At the DFT-LDA level, the FeB-type TiB(110) surface (8.1 Å thick film) (remark: doubtful: it includes the strain energy of another functional's geometry) shows a surface energy σ of 3.59 J/m^2.

At the vdW-DF level, the La2 Ni1 Y1(110) surface (No. 99) (9.8 Å thick film) (remark: doubtful: it includes the strain energy of another functional's geometry) shows a surface energy σ of 0.91 J/m^2.

At the GGA-PBEsol level, the Al3 Pt2 Sr2(100) surface (No. 12) (14.6 Å thick film) shows a surface energy σ of 1.11 J/m^2.

According to HISS, the Zr(110) surface (No. 225) (11.0 Å thick film) (remark: doubtful: it includes the strain energy of another functional's geometry) has a surface energy σ of 1.77 J/m^2. As measured, Zr (α (hcp), P63/mmc) has a mean surface energy of 1.9 J/m².

At the LAK level, the Al1 Ti3(10-10) surface (No. 194) (19.7 Å thick film) (remark: doubtful: it includes the strain energy of another functional's geometry) shows a surface energy σ of 2.25 J/m^2.

At the r2SCAN meta-GGA level, the (100) surface of TiCoGe2 (P4/nmm) (5.5 Å film) shows a surface energy σ of 1.92 J/m^2.

According to r2SCAN meta-GGA, the Al1 Ga1 Zn2 Zr2(11-20) surface (No. 187) (8.5 Å thick film) has a surface energy σ of 1.75 J/m^2.

At the BEEF-vdW level, the (010) surface of GaAlB2P4 (Cm) (3.5 Å film) (remark: doubtful: it includes the strain energy of another functional's geometry) shows a surface energy σ of 0.70 J/m^2.